{"formula": "Nd4PdO7", "sg": "P-1", "xc": "the study of doping limits (r2SCAN, against HSE06's band edges)", "n-type doping limit below the conduction-band bottom [eV]": 0.50, "p-type doping limit above the valence-band top [eV]": 0.79}